DFT results

* gas-phase dissociation BMe3(NCMe) → BMe3 + MeCN, NCMe: acetonitrile: PBE0-D3(BJ)//ωB97X-D3(BJ) (remark: not checked against measurements) bond cleavage energy at 0 K 0.21 eV
* the gas-phase dissociation SiCl2(OiPr) → SiCl2 + OiPr: CCSD(T)//ωB97X-D3(BJ) (remark: not checked against measurements) bond cleavage energy at 0 K 3.17 eV
* gas-phase dissociation P2 → P + P, parent molecule: diphosphorus: r2SCAN-D4//ωB97X-D3(BJ) (remark: not checked against measurements) bond cleavage energy at 0 K 4.83 eV
* gas-phase dissociation BH(OMe) → BH + OCH3: PBE0-D3(BJ)//ωB97X-D3(BJ) (remark: not checked against measurements) bond cleavage energy at 0 K 5.26 eV
* the gas-phase dissociation Sb(CF3)3 → Sb(CF3)2 + CF3: r2SCAN-D4//ωB97X-D3(BJ) (remark: not checked against measurements) bond cleavage energy at 0 K 2.17 eV
* dissociation of SbHF into SbF and H in the gas phase: ωB97M-V//ωB97X-D3(BJ) (remark: not checked against measurements) bond cleavage energy at 0 K 2.56 eV
* gas-phase dissociation ZnMe(OSiH3) → Zn(OSiH3) + CH3: ωB97M-V//ωB97X-D3(BJ) (remark: not checked against measurements) bond cleavage energy at 0 K 3.32 eV
* gas-phase dissociation Mo(SiMe3)F5 → Mo(SiMe3)F4 + F: r2SCAN-D4//ωB97X-D3(BJ) (remark: not checked against measurements; the neutral has a lower form) bond cleavage energy at 0 K 3.98 eV
* gas-phase dissociation AsHMe2 → AsMe2 + H: B2GP-PLYP-D3(BJ)//ωB97X-D3(BJ) (remark: not checked against measurements) bond cleavage energy at 0 K 2.97 eV
* gas-phase dissociation Nb(NtBu)(OH)3 → Nb(NtBu)(OH)2 + OH: r2SCAN-D4//ωB97X-D3(BJ) (remark: not checked against measurements) bond cleavage energy at 0 K 5.02 eV
* gas-phase dissociation TiF4(PMe3) → TiF3(PMe3) + F: r2SCAN-D4//ωB97X-D3(BJ) (remark: not checked against measurements) bond cleavage energy at 0 K 5.71 eV
* the gas-phase dissociation VO(OMe)2 → V(OMe)2 + O: PBE0-D3(BJ)//ωB97X-D3(BJ) (remark: not checked against measurements) bond cleavage energy at 0 K 5.68 eV
* dissociation of C2H5Cl into CH2ClCH2 and H in the gas phase, parent molecule: chloroethane: ωB97M-V//ωB97X-D3(BJ) (remark: not checked against measurements) bond cleavage energy at 0 K 4.29 eV
* bond scission in a free Mo(C4H6)(CO)2 molecule to form Mo(C4H6)(CO) and CO, ligand: butadiene: ωB97M-V//ωB97X-D3(BJ) (remark: not checked against measurements; far from the other functionals) bond cleavage energy at 0 K 1.73 eV
* gas-phase dissociation EtSH → CH2SH + CH3, parent molecule: ethanethiol: CCSD(T)//ωB97X-D3(BJ) (remark: not checked against measurements) bond cleavage energy at 0 K 3.53 eV
* dissociation of GeH2Cl2 into GeH2Cl and Cl in the gas phase: B2GP-PLYP-D3(BJ)//ωB97X-D3(BJ) (remark: not checked against measurements) bond cleavage energy at 0 K 4.05 eV
* gas-phase dissociation MgCl(OiPr) → MgCl + OiPr: r2SCAN-D4//ωB97X-D3(BJ) (remark: not checked against measurements) bond cleavage energy at 0 K 3.84 eV
* dissociation of ReO2F2 into ReOF2 and O in the gas phase: B2GP-PLYP-D3(BJ)//ωB97X-D3(BJ) (remark: not checked against measurements) bond cleavage energy at 0 K 5.82 eV
* dissociation of SbO2Cl into SbO2 and Cl in the gas phase: PBE0-D3(BJ)//ωB97X-D3(BJ) (remark: not checked against measurements) bond cleavage energy at 0 K 2.49 eV
* dissociation of C2H5Cl into C2H5 and Cl in the gas phase, parent molecule: chloroethane: PBE0-D3(BJ)//ωB97X-D3(BJ) (remark: not checked against measurements) bond cleavage energy at 0 K 3.54 eV
* dissociation of SeCl(NH2) into Se(NH2) and Cl in the gas phase: PBE0-D3(BJ)//ωB97X-D3(BJ) (remark: not checked against measurements) bond cleavage energy at 0 K 2.60 eV
* gas-phase dissociation ZnEt(NCO) → Zn(NCO) + C2H5: B2GP-PLYP-D3(BJ)//ωB97X-D3(BJ) (remark: not checked against measurements) bond cleavage energy at 0 K 3.01 eV
* the gas-phase dissociation Si(OMe) → Si + OCH3: PBE0-D3(BJ)//ωB97X-D3(BJ) (remark: not checked against measurements) bond cleavage energy at 0 K 4.38 eV
* gas-phase dissociation Ru(MeCp)2 → Ru(MeCp) + MeCp: ωB97M-V//ωB97X-D3(BJ) (remark: not checked against measurements) bond cleavage energy at 0 K 5.86 eV
* gas-phase dissociation GaMe2(OSiH3) → GaMe(OSiH3) + CH3: r2SCAN-D4//ωB97X-D3(BJ) (remark: not checked against measurements) bond cleavage energy at 0 K 2.93 eV
* gas-phase dissociation BF3(NHMe2) → BF3 + HNMe2: r2SCAN-D4//ωB97X-D3(BJ) (remark: not checked against measurements) bond cleavage energy at 0 K 1.21 eV
* dissociation of SbH2Br into SbHBr and H in the gas phase: r2SCAN-D4//ωB97X-D3(BJ) (remark: not checked against measurements) bond cleavage energy at 0 K 2.60 eV
* the gas-phase dissociation ScCl3 → ScCl2 + Cl: CCSD(T)//ωB97X-D3(BJ) (remark: not checked against measurements) bond cleavage energy at 0 K 5.46 eV
* gas-phase dissociation AlCl2(OPh) → AlCl2 + OPh: PBE0-D3(BJ)//ωB97X-D3(BJ) (remark: not checked against measurements) bond cleavage energy at 0 K 3.87 eV
* gas-phase dissociation HfCpF2 → HfF2 + Cp: ωB97M-V//ωB97X-D3(BJ) (remark: not checked against measurements; the spin-orbit correction may lower a closed shell slightly too much) bond cleavage energy at 0 K 4.25 eV
* the gas-phase dissociation SiMeF3 → SiMeF2 + F: ωB97M-V//ωB97X-D3(BJ) (remark: not checked against measurements) bond cleavage energy at 0 K 7.07 eV
* bond scission in a free As(SiH3)3 molecule to form As(SiH3)2 and SiH3: CCSD(T)//ωB97X-D3(BJ) (remark: not checked against measurements) bond cleavage energy at 0 K 2.84 eV